First-principles data

Hf-Zr-Ir compound Hf₂ZrIr₉ (P4/mmm, #123)
functional: SCAN
DOS near E_F (about ±0.4 eV): 0.690 states/eV per atom

γ-ZrH (P42/mmc)
functional: MS2
DOS near E_F (about ±0.4 eV): 0.524 states/eV per atom

tantalum vanadium nitride (Ta₃VN₄) (P6̄m2, #187), neutral native N interstitial, supercell size: 32 atoms
functional: DFT-r2SCAN
theoretical electronic gap between occupied and empty levels: 0.000 eV

barium palladium oxide (BaPdO₃) (C2/m, #12)
functional: DFT-PBEsol
remark: doubtful
m_h* (harmonic average over directions): 2.259 mₑ